Within HSE06, Y₂CN₂O₂ in P3̄m1 (+1.5% equibiaxial strain in (0001)) is found to have a calculated smallest direct gap of 5.039 eV. Within PBEsol, double perovskite GdBa₂SbO₆ (remark: without LO-TO splitting) is found to have a highest Γ-point phonon frequency of 742 cm⁻¹. Zn₂HgSeTe₂ in Imm2 was studied in PBEsol, where its hole effective mass (harmonic mean over directions) equals 0.086 m_e, its isotropic shear modulus μ (Hill approximation) equals 21.14 GPa, its Hill-averaged Young's modulus equals 55.72 GPa, its Poisson's ratio νH in the Hill approximation equals 0.318 and its polycrystalline P-wave velocity equals 3.469 km/s. Within r2SCAN+rVV10, WOBr3 in C2/m (+2% uniaxial strain along [100], other dimensions held) is found to have a lowest optical phonon frequency at Γ (imaginary shown as negative) of 31.11 cm⁻¹. Within PBEsol+U, BiMnLaO₆ in P312 (remark: not the ground state) is found to have a largest on-site spin moment of 3.112 μ_B. Zn₂Sn₂Se₃Te in C2 was studied in vdW-DF (remark: doubtful: it relaxed to a cell whose proportions differ from the given one's by over 8%), where its calculated electronic band gap equals 0.82 eV. Within PET-OMat-S (machine-learned potential), AlMg₂NaS₄ in I4̄2m is found to have a mean atomic volume of 23.2 Å³/atom. Ga₂AgSc₃ in P4/mmm was studied in r2SCAN, where its mean atomic volume equals 19.1 Å³/atom. Within r2SCAN+rVV10, L12 Pd₃V is found to have a net spin moment of 0.34 Bohr magnetons per atom. Al₄N₃P in P4̄3m (+1.5% equibiaxial strain in (001)) was studied in vdW-DF-cx, where its mean atomic volume equals 13.0 Å³/atom. Within HSE06, Bi2Sb4O8Se in P-1 (on the lattice of Bi2Sb4O8S) (remark: without LO-TO splitting) is found to have a highest Γ-point phonon frequency of 735 cm⁻¹. Within r2SCAN, Y₂S₃ in C2/c (constrained to the Sc₂S₃ lattice) is found to have a mean nearest-neighbor separation of 2.584 Å and a mean distance between the yttrium site and the 6 closest atoms of 2.616 Å.